DFT results

Compound & Symmetry & Case & Theory & Remark & Result & measured \\
\hline
ordered FeSi0.25Ge0.75 & #229 & - & RPA@r2SCAN & - & ΔHf 0.03 eV per atom & - \\
CrB-type NiB & - & uniaxial [010] strain of -4.5% & hybrid DFT (HSE06) & - & average DOS within approximately ±0.2 eV of the Fermi level 0.196 states/eV per atom; Fermi velocity averaged over the Fermi surface 6.427 10⁵ m/s; elastic strain energy 21.10 meV atom⁻¹; uniaxial stress (tension positive) -20.17 GPa & - \\
ordered Mg0.5Zn1.5Pt & #65 & - & SevenNet-l3i5 (machine-learned potential) & - & volume per atom 16.6 Å^3/atom & - \\
ordered Al1.5Ga0.5SiO5 & #34 & - & DFT (r2SCAN) & - & computed E_gap 5.23 eV & - \\
AuAgCu & #107 & - & DFT (r2SCAN) & - & phonon resistivity ρph perpendicular to c at T = 300 K 3.076 μΩ·cm; c-axis electron-phonon resistivity at 300 K 3.796 μΩ·cm; electron-phonon coupling parameter 0.211; mean free path of electrons at 300 K 27.07 nm & - \\
Ti2Re & #164 & - & hybrid DFT (HSE06) & - & average DOS within approximately ±0.2 eV of the Fermi level 0.573 states/eV per atom; Fermi velocity averaged over the Fermi surface 4.164 10⁵ m/s & - \\
PbCd2ZnSe4 & #6 & +1.2% (001) biaxial strain & SevenNet-0 (machine-learned potential) & - & elastic strain energy 1.326 meV atom⁻¹; direction-averaged in-plane stress σip (positive for tension) 0.572 GPa & - \\
ScSnTe & #129 & -0.5% (001) biaxial strain & DFT-PBEsol & - & a-axis length 4.032 angstrom; lattice constant c 8.870 angstrom; mass per unit volume 6.710 g/cc; average nearest-neighbor distance 2.940 angstrom; shortest Te–X distance (X in the first shell) 2.985 angstrom; longest Te–neighbour distance in the first coordination sphere 3.078 angstrom & - \\
MnZnGa & #129 & - & DFT (LDA) & doubtful: it includes the strain energy of another functional's geometry & ΔHf 0.12 eV per atom & - \\
GaAlSSe2 & #9 & -4.5% (001) biaxial strain, out-of-plane dimension fixed & DFT-PBEsol & - & elastic strain energy 30.70 meV atom⁻¹; direction-averaged in-plane stress σip (positive for tension) -5.413 GPa & - \\
L21 ScPd2In & - & - & PBEsol+DMFT & - & computed E_gap 0.00 eV & - \\
TiP & #225 & - & DFT (r2SCAN) & - & volume per atom 15.5 Å^3/atom & - \\
Li2Na2HfTe4 & C222 & - & hybrid DFT (HSE06) & doubtful & hole effective mass (harmonic mean over directions) 2.693 m_0 & - \\
C40 WSi2 & - & uniaxial [11-20] strain of -0.8% & N12 & - & computed E_gap 0.00 eV & WSi2 (hexagonal, P6222): band gap 0.4 eV (film, thermal gap from intrinsic region above 800 K, metastable phase, sheet resistivity vs temperature) \\
CdPbSSe & R3m & - & DFT (r2SCAN) & - & computed min. direct gap 1.607 eV & - \\
WVC2 & #157 & - & PET-OMat-S (machine-learned potential) & - & bulk modulus B 289 GPa & - \\